Simulation summary

Calculations on interstitial Ta in Cu3TaTe4 (P-43m) (in the growth that favours it most) with r²SCAN+rVV10 with HSE06 band edges yield a formation energy at the VBM for charge state +3 of 1.22 eV, a formation energy at the VBM for charge state +2 of 1.27 eV, a formation energy at the VBM for charge state +1 of 1.76 eV, a formation energy at the VBM for charge state 0 of 2.90 eV and a formation energy at the VBM for charge state -1 of 4.37 eV.

With r²SCAN with HSE06 band edges, we obtain for a missing sulfur atom in HP2-SiS2 (lattice site 4e (0.41, 0.14, 0.58), growth environment where the defect forms most readily) a formation energy at the VBM for charge state +2 of -0.31 eV, a formation energy at the VBM for charge state +1 of 1.38 eV, a formation energy at the VBM for charge state 0 of 1.42 eV, a formation energy at the VBM for charge state -1 of 4.83 eV and a formation energy at the VBM for charge state -2 of 8.67 eV.